DFT results

We ran r2SCAN+SOC on a (100)-oriented monoclinic Ga2Zn3Ag2 surface (C2/m) (film 13.0 angstroms in thickness) (remark: doubtful) and found that its DOS near E_F (about ±0.2 eV) is 0.327 states/eV per atom.
We ran HSE06 on a (11-20)-oriented rhombohedral Al4NiYGe2 surface (R-3m) (film 10.2 angstroms in thickness) and found that its DOS near E_F (about ±0.2 eV) is 0.186 states/eV per atom.
When a (10-10)-oriented hexagonal Ti5Zr surface (P-62m) (film 13.3 angstroms in thickness) is calculated with r2SCAN, the DOS near E_F (about ±0.2 eV) is 1.156 states/eV per atom.
We ran r2SCAN+D3(BJ) on a (100)-oriented orthorhombic InZr5 surface (Cmmm) (film 8.8 angstroms in thickness) and found that its DOS near E_F (about ±0.2 eV) is 1.283 states/eV per atom.
We ran LDA on a (10-10)-oriented hexagonal InAu surface (P63/mmc) (film 3.7 angstroms in thickness) (remark: doubtful) and found that its DOS near E_F (about ±0.2 eV) is 0.465 states/eV per atom.
When a (101)-oriented tetragonal MoTa6 surface (I4/mmm) (film 9.6 angstroms in thickness) is calculated with PBEsol, the DOS near E_F (about ±0.2 eV) is 0.904 states/eV per atom.
When a (001)-oriented orthorhombic NiCo4 surface (Immm) (film 12.2 angstroms in thickness) is calculated with r2SCAN, the DOS near E_F (about ±0.2 eV) is 0.916 states/eV per atom, the spin polarisation of the electronic states near the Fermi level is -67.91 % and the largest atomic spin magnetic moment is 1.961 μ_B.
When a (110)-oriented tetragonal ordered Mg1.5Zn0.5In surface (P4/mmm) (film 4.4 angstroms in thickness) is calculated with PBEsol, the DOS near E_F (about ±0.2 eV) is 0.553 states/eV per atom.
When a two-dimensional (2D) nanosheet of tetragonal PuOI (P4/nmm) (1 layer thick) is calculated with rev-vdW-DF2 (remark: doubtful), the DOS near E_F (about ±0.2 eV) is 2.054 states/eV per atom and the spin polarisation of the electronic states near the Fermi level is 100 %.
When a (100)-cut slab of GaZnCuIr (about 10 Å thick, with gold in place of the outermost copper) is calculated with HSE06 (remark: doubtful), the DOS near E_F (about ±0.2 eV) is 0.297 states/eV per atom.
We ran PBEsol on a (10-11)-oriented rhombohedral NiTaSi surface (R-3m) (film 6.6 angstroms in thickness) and found that its DOS near E_F (about ±0.2 eV) is 0.924 states/eV per atom.
We ran LDA on a (110)-oriented tetragonal Mo4Ta5 surface (I4/mmm) (film 6.8 angstroms in thickness) and found that its DOS near E_F (about ±0.2 eV) is 0.964 states/eV per atom.
We ran r2SCAN on orthorhombic Ni2PdP (Cmcm) and found that its DOS near E_F (about ±0.2 eV) is 0.420 states/eV per atom.
We ran MS-B86bl on a (10-10)-oriented trigonal AlZnNi4Zr2 surface (P-3m1) (film 14.1 angstroms in thickness) and found that its DOS near E_F (about ±0.2 eV) is 0.634 states/eV per atom.
When a (110)-oriented tetragonal Zn5Sc4Sr surface (P4/mmm) (film 9.6 angstroms in thickness) is calculated with r2SCAN+SOC, the DOS near E_F (about ±0.2 eV) is 0.931 states/eV per atom.
We ran r2SCAN+rVV10 on a (010)-oriented monoclinic Sc7Y3 surface (C2/m) (film 7.0 angstroms in thickness) and found that its DOS near E_F (about ±0.2 eV) is 2.201 states/eV per atom.
When a (110) film of AuAg4 (about 9 Å thick ({210} on the underlying cubic axes), with Pd for the outermost Ag) is calculated with PBEsol (remark: doubtful), the DOS near E_F (about ±0.2 eV) is 0.318 states/eV per atom.
We ran LDA (VWN) on hexagonal ordered Ba0.75Sr0.25 (P-6m2) and found that its DOS near E_F (about ±0.2 eV) is 1.607 states/eV per atom and its mean Fermi velocity ⟨v_F⟩ is 1.794 10⁵ m/s.
When a (11-20)-oriented hexagonal Mo2TaC surface (P63/mmc) (film 4.5 angstroms in thickness) is calculated with optB88-vdW, the DOS near E_F (about ±0.2 eV) is 1.068 states/eV per atom.
We ran TASK on the (100) surface of TaNb2Al9 (C2/m) (4.3 Å film) and found that its DOS near E_F (about ±0.2 eV) is 0.933 states/eV per atom.
We ran HSE06 on the (11-20) surface of CaLaPd4Ga2 (P-6m2) (8.7 Å film) and found that its DOS near E_F (about ±0.2 eV) is 0.460 states/eV per atom.
We ran PBEsol on a (100)-oriented orthorhombic NiCo3 surface (Pmmn) (film 11.9 angstroms in thickness) and found that its DOS near E_F (about ±0.2 eV) is 0.841 states/eV per atom, its spin polarisation of the electronic states near the Fermi level is -62.16 % and its largest atomic spin magnetic moment is 1.777 μ_B.
When a (101)-cut slab of Pd2Pt4Mg2B (t_film ≈ 9 Å, surface ∥ parent {111}_cubic, outermost Mg → Cd) is calculated with LDA (remark: doubtful), the DOS near E_F (about ±0.2 eV) is 0.573 states/eV per atom.
We ran HSE06 on MoPt4 (I4/m) and found that its DOS near E_F (about ±0.2 eV) is 0.654 states/eV per atom.